DFT results

formula, symmetry, case, theory, result
Ir₄AgCu, #38, -, LDA, DOS within ~0.4 eV of EF 1.209 states/eV per atom
Sr₃Fe₂SnO₉, #147, "neutral V_O (next to 2 Fe), simulation box of 45 atoms", PBEsol, DOS within ~0.4 eV of EF 0.254 states/eV per atom; spin polarisation near the Fermi level -34.60 %; net spin magnetization integrated over the cell 23.48 Bohr magnetons; largest atomic spin magnetic moment 3.108 Bohr magnetons